DFT results

## half-Heusler MnPtSb, (110) surface, 8.8 Å film
DFT (LDA) results
net moment: 1.34 μB/atom

## Ir5CoAl6 (Cmmm, #65), (010) surface, 12.7 Å film
DFT-PBE results
net moment: 0.02 μB/atom

## CdI2-type FeBr2 (P-3m1, #164), sheet, 1 layer
DFT-PBEsol results
net moment: 1.33 μB/atom

## CoPd (R-3m, #166), (11-20) surface, 6.7 Å film
DFT-PBE results
net moment: 1.15 μB/atom